First-principles data

Within r2SCAN+rVV10 + harmonic transition-state theory on rescaled rev-vdW-DF2 geometries and vibrations, P diffusion away from the bulk at the Si-terminated NbSi2(10-12) surface (1.0 P atoms/nm², from its most stable site up to 2.15 Å deep to that on the surface) (remark: not checked against measurements; a host atom moved far off its site; metastable, as a structure with a displaced host atom lies over 1 eV lower; the saddle leads to a state with a displaced host atom; almost no barrier, so only a formal rate) is found to have a log10 of the rate coefficient in 1/s at 200 °C of 12.8, a log10 of the rate coefficient in 1/s at 300 °C of 12.8 and a log10 of the rate coefficient in 1/s at 400 °C of 12.8. The reaction Ti-O + H2S → Ti-SH + H-O of one molecule with one Ti-O bond in TiO2 with an amorphous structure (at one 1.88 Å bond picked for a low transition state, with the attacked Ti bonded to 6 O, and the leaving O to 3 Ti at angles of 94° and 131° to the bond) was studied in transition-state theory on r2SCAN+rVV10 (remark: not checked against measurements; a learned potential made the glass; other bonds change too; may be several orders of magnitude too high; the search is unsure in glasses with a metal; the attacked bond doesn't fully break; a higher saddle may lie on the way; no tunnelling or back reaction), where its lg k at 25 °C (rate constant k in s⁻¹, reactant molecule already beside the bond) equals 5.7. Within rev-vdW-DF2 + harmonic transition-state theory, inward diffusion of B at the Si-terminated C49-TiSi2(021) surface (axes a < c < b, 1.2 B atoms/nm², from its most stable site on the surface to that up to 2.37 Å deep) (remark: not checked against measurements; the real surface would probably be partly covered by its own adatoms; the saddle leads to a state with a displaced host atom) is found to have a log10 of the rate coefficient in 1/s at 200 °C of -2.0, a log10 of the rate coefficient in 1/s at 300 °C of 0.7 and a log10 of the rate coefficient in 1/s at 400 °C of 2.5. Within BEEF-vdW + harmonic transition-state theory on rescaled rev-vdW-DF2 geometries and vibrations, inward diffusion of H at the Rh(100) surface (the most weakly bound atom of an adsorbed layer of 15.5 H atoms/nm² (9 per cell), with the others left on the surface, from its most stable site on the surface to that up to 2.15 Å deep, no tunneling) (remark: not checked against measurements) is found to have a log10 of the rate coefficient in 1/s at 200 °C of 5.1, a log10 of the rate coefficient in 1/s at 300 °C of 6.5 and a log10 of the rate coefficient in 1/s at 400 °C of 7.5.